compound & system & theory & remark & result \\
\hline
perovskite-phase SrTiO$_3$ with Nd occupying 4 of the Sr sites and Al occupying 4 of the Ti sites in 8 formula units & one quasi-random cell, stress-free, space group Cc, pseudocubic axes a ≤ b ≤ c, single domain at 0 K and fixed strain & LDA & the same calculation in r2SCAN+rVV10 missed its lab check; omits the quantum motion that keeps real SrTiO3 non-polar & mean static relative permittivity 39.0; zero-frequency relative permittivity along a 38.8; static ε$_r$ along b 39.2; static permittivity parallel to the c axis 39.2 \\
Pca2₁ Hf$_{0.5}$Zr$_{0.5}$O$_2$:C (3.12% anion-site substitution, 3.12% of O sites vacant for charge compensation) & stress-free, one quasi-random Hf16Zr16C2O60 cell & LDA & - & ε$_r$^S (static, mean) 24.6; low-frequency dielectric constant along [100], the long axis, at constant strain 21.3; κ along b (static, fixed strain) 26.1; ε$_{cc}$(0) at fixed strain, c being the polar axis 26.6 \\
Sn-doped SrZrO$_3$ perovskite (6 Sn replacing Zr per 8 f.u.) & one quasi-random cell, stress-free, space group P21/m, pseudocubic axes a ≤ b ≤ c, single domain at 0 K and fixed strain & LDA & the same calculation in r2SCAN+rVV10 missed its lab check & mean static relative permittivity 18.4; zero-frequency relative permittivity along a 19.8; static ε$_r$ along b 17.9; static permittivity parallel to the c axis 17.6 \\
V/N co-substituted tetragonal ZrO$_2$ of space group P42/nmc, with V on 6.25% of cation sites and N on 3.12% of anion sites & stress-free, one quasi-random Zr30V2O62N2 cell & LDA & the same calculation in r2SCAN+rVV10 missed its lab check & ε$_r$^S (static, mean) 40.4; lowest principal low-frequency permittivity at constant strain, electronic plus ionic 21.7; intermediate principal static κ at fixed strain 44.5; highest principal static relative permittivity at constant strain 55.1 \\